Calculations on the γ-line for a rigid shift of 1/6[11-2] on the (111) plane of cubic zinc sulfide (ZnS) in F-43m (in the glide set, under 3% tensile strain along the plane's normal, counting the work against that constant stress) with HSE06 on r²SCAN geometries (remark: not checked against measurements) yield an unstable SFE with out-of-plane relaxation only of 670 mJ/m² and a γ-surface energy at the full slip vector, atoms relaxed only perpendicular to the slip plane of 1.1 mJ/m².
Calculations on a Sn–vacancy defect pair (Sn_In–V_In) in c-In2O3 (charge -1, spin 1/2, on the In site with 6 O at a mean 2.18 Å and the In site with 6 O at a mean 2.19 Å, about C1 symmetry, nucleus: In with 6 O at 2.11 to 2.24 Å, 2.23 Å from the atom with the most spin) with PBEsol on HSE06 geometries (remark: this charge is never the stable one) yield a NQCC of ¹¹⁵In of 121 MHz and a Voronoi spin population of the atom of -0.004 electrons.
With r²SCAN, we obtain for a free-standing (100) nanofilm (thickness 0.85 nm) of cubic titanium nitride (TiN) in Fm-3m (4 atomic layers) a relaxed interlayer spacing d_1,2 (layers numbered from the top) of 2.088 Å, a relaxed interlayer spacing d_2,3 (layers numbered from the top) of 2.105 Å and a relaxed interlayer spacing d_3,4 (layers numbered from the top) of 2.088 Å.
With r²SCAN, we obtain for Mg and Sn co-doped wurtzite GaN (8.33% and 8.33% of cation sites, respectively) (stress-free, one quasi-random Ga40Mg4Sn4N48 cell) (remark: not checked against measurements) an a-axis lattice parameter of 3.226 Å and a unit-cell edge c of 5.233 Å.